{"compound": "Mg3Pt2Ge3", "space_group": "Cmcm, no. 63", "method": "r2SCAN meta-GGA", "C_abs/V of a small sphere in water (400–700 nm) [μm²/μm³]": 16, "C_abs/V of a small sphere in water (700–1350 nm) [μm²/μm³]": 6.1}
{"compound": "Zr5ZnGe3", "space_group": "P63/mcm, no. 193", "method": "r2SCAN meta-GGA", "C_abs/V of a small sphere in water (400–700 nm) [μm²/μm³]": 14, "C_abs/V of a small sphere in water (700–1350 nm) [μm²/μm³]": 5.7}
{"compound": "ErZn2", "space_group": "Imma, no. 74", "method": "r2SCAN meta-GGA", "C_abs/V of a small sphere in water (400–700 nm) [μm²/μm³]": 25, "C_abs/V of a small sphere in water (700–1350 nm) [μm²/μm³]": 5.3}
{"compound": "Zr2Se", "space_group": "P63/mmc, no. 194", "method": "r2SCAN meta-GGA", "C_abs/V of a small sphere in water (400–700 nm) [μm²/μm³]": 13, "C_abs/V of a small sphere in water (700–1350 nm) [μm²/μm³]": 3.7}
{"compound": "BaMg3Au2", "space_group": "P6/mmm", "method": "r2SCAN meta-GGA", "C_abs/V of a small sphere in water (400–700 nm) [μm²/μm³]": 25, "C_abs/V of a small sphere in water (700–1350 nm) [μm²/μm³]": 3.2}
{"compound": "SrAu11Zn", "space_group": "C2/m, no. 12", "method": "r2SCAN meta-GGA", "C_abs/V of a small sphere in water (400–700 nm) [μm²/μm³]": 27, "C_abs/V of a small sphere in water (700–1350 nm) [μm²/μm³]": 3.3}
{"compound": "Sc2ZrCuO", "space_group": "P4/mmm, no. 123", "method": "r2SCAN meta-GGA", "C_abs/V of a small sphere in water (400–700 nm) [μm²/μm³]": 18, "C_abs/V of a small sphere in water (700–1350 nm) [μm²/μm³]": 5.7}
{"compound": "SrScGa2Al2", "space_group": "P-3m1, no. 164", "method": "r2SCAN meta-GGA", "C_abs/V of a small sphere in water (400–700 nm) [μm²/μm³]": 17, "C_abs/V of a small sphere in water (700–1350 nm) [μm²/μm³]": 6.7}
{"compound": "Pt5SiBi", "space_group": "P4/mmm", "method": "r2SCAN meta-GGA", "C_abs/V of a small sphere in water (400–700 nm) [μm²/μm³]": 11, "C_abs/V of a small sphere in water (700–1350 nm) [μm²/μm³]": 3.1}
{"compound": "CaCu3Ru4O12", "space_group": "Im-3", "method": "r2SCAN meta-GGA", "C_abs/V of a small sphere in water (400–700 nm) [μm²/μm³]": 16, "C_abs/V of a small sphere in water (700–1350 nm) [μm²/μm³]": 14}
{"compound": "Sr3PdIn3Ge2", "space_group": "P-62m, no. 189", "method": "r2SCAN meta-GGA", "C_abs/V of a small sphere in water (400–700 nm) [μm²/μm³]": 17, "C_abs/V of a small sphere in water (700–1350 nm) [μm²/μm³]": 4.6}
{"compound": "LaMgPd", "space_group": "Pmma", "method": "r2SCAN meta-GGA", "C_abs/V of a small sphere in water (400–700 nm) [μm²/μm³]": 25, "C_abs/V of a small sphere in water (700–1350 nm) [μm²/μm³]": 5.8}
{"compound": "La2PdGa4Al3", "space_group": "P-4m2, no. 115", "method": "r2SCAN meta-GGA", "C_abs/V of a small sphere in water (400–700 nm) [μm²/μm³]": 14, "C_abs/V of a small sphere in water (700–1350 nm) [μm²/μm³]": 3.8}
{"compound": "SrIn6Sn4", "space_group": "P-6m2", "method": "r2SCAN meta-GGA", "C_abs/V of a small sphere in water (400–700 nm) [μm²/μm³]": 8.5, "C_abs/V of a small sphere in water (700–1350 nm) [μm²/μm³]": 2.7}
{"compound": "MgMn2Pd5", "space_group": "I4/mmm, no. 139", "method": "r2SCAN meta-GGA", "C_abs/V of a small sphere in water (400–700 nm) [μm²/μm³]": 14, "C_abs/V of a small sphere in water (700–1350 nm) [μm²/μm³]": 4.0}
{"compound": "SrLaB12", "space_group": "Fm-3m, no. 225", "method": "r2SCAN meta-GGA", "C_abs/V of a small sphere in water (400–700 nm) [μm²/μm³]": 7.4, "C_abs/V of a small sphere in water (700–1350 nm) [μm²/μm³]": 20}
{"compound": "Mg3Zr", "space_group": "P4/nmm", "method": "r2SCAN meta-GGA", "C_abs/V of a small sphere in water (400–700 nm) [μm²/μm³]": 11, "C_abs/V of a small sphere in water (700–1350 nm) [μm²/μm³]": 2.1}
{"compound": "YGa5", "space_group": "Cmmm, no. 65", "method": "r2SCAN meta-GGA", "C_abs/V of a small sphere in water (400–700 nm) [μm²/μm³]": 7.4, "C_abs/V of a small sphere in water (700–1350 nm) [μm²/μm³]": 2.2}
{"compound": "LaZrPd4Al2", "space_group": "P-6m2, no. 187", "method": "r2SCAN meta-GGA", "C_abs/V of a small sphere in water (400–700 nm) [μm²/μm³]": 17, "C_abs/V of a small sphere in water (700–1350 nm) [μm²/μm³]": 8.9}
{"compound": "Sr2Zn3GaSn4", "space_group": "P-4m2, no. 115", "method": "r2SCAN meta-GGA", "C_abs/V of a small sphere in water (400–700 nm) [μm²/μm³]": 11, "C_abs/V of a small sphere in water (700–1350 nm) [μm²/μm³]": 4.9}
{"compound": "La3In5", "space_group": "Cmcm, no. 63", "method": "r2SCAN meta-GGA", "C_abs/V of a small sphere in water (400–700 nm) [μm²/μm³]": 19, "C_abs/V of a small sphere in water (700–1350 nm) [μm²/μm³]": 5.5}
{"compound": "Mg8ZnIn2", "space_group": "Immm, no. 71", "method": "r2SCAN meta-GGA", "C_abs/V of a small sphere in water (400–700 nm) [μm²/μm³]": 6.2, "C_abs/V of a small sphere in water (700–1350 nm) [μm²/μm³]": 2.4}
{"compound": "Y2Pd3Ag4", "space_group": "C2/m", "method": "r2SCAN meta-GGA", "C_abs/V of a small sphere in water (400–700 nm) [μm²/μm³]": 17, "C_abs/V of a small sphere in water (700–1350 nm) [μm²/μm³]": 8.4}
{"compound": "SrCaAu2P2", "space_group": "P-3m1, no. 164", "method": "r2SCAN meta-GGA", "C_abs/V of a small sphere in water (400–700 nm) [μm²/μm³]": 11, "C_abs/V of a small sphere in water (700–1350 nm) [μm²/μm³]": 2.7}
{"compound": "Y2NiSe", "space_group": "Cmcm, no. 63", "method": "r2SCAN meta-GGA", "C_abs/V of a small sphere in water (400–700 nm) [μm²/μm³]": 27, "C_abs/V of a small sphere in water (700–1350 nm) [μm²/μm³]": 8.2}
{"compound": "Sr2Pd3In2", "space_group": "C2/m", "method": "r2SCAN meta-GGA", "C_abs/V of a small sphere in water (400–700 nm) [μm²/μm³]": 28, "C_abs/V of a small sphere in water (700–1350 nm) [μm²/μm³]": 5.4}
{"compound": "Sc2AsSe", "space_group": "P4/mmm", "method": "r2SCAN meta-GGA", "C_abs/V of a small sphere in water (400–700 nm) [μm²/μm³]": 13, "C_abs/V of a small sphere in water (700–1350 nm) [μm²/μm³]": 17}
{"compound": "La3SbPN", "space_group": "P21/m, no. 11", "method": "r²SCAN+rVV10", "C_abs/V of a small sphere in water (400–700 nm) [μm²/μm³]": 10, "C_abs/V of a small sphere in water (700–1350 nm) [μm²/μm³]": 2.7}
{"compound": "Hf5CN4", "space_group": "R-3m", "method": "r2SCAN meta-GGA", "C_abs/V of a small sphere in water (400–700 nm) [μm²/μm³]": 57, "C_abs/V of a small sphere in water (700–1350 nm) [μm²/μm³]": 0.88}
{"compound": "MgHfZrIn", "space_group": "P4/nmm, no. 129", "method": "r2SCAN meta-GGA", "C_abs/V of a small sphere in water (400–700 nm) [μm²/μm³]": 16, "C_abs/V of a small sphere in water (700–1350 nm) [μm²/μm³]": 4.1}
{"compound": "CaPtGa4", "space_group": "Cmcm", "method": "r2SCAN meta-GGA", "C_abs/V of a small sphere in water (400–700 nm) [μm²/μm³]": 14, "C_abs/V of a small sphere in water (700–1350 nm) [μm²/μm³]": 4.0}
{"compound": "SrAg3Co4O12", "space_group": "Im-3, no. 204", "method": "r²SCAN+U", "C_abs/V of a small sphere in water (400–700 nm) [μm²/μm³]": 16, "C_abs/V of a small sphere in water (700–1350 nm) [μm²/μm³]": 10}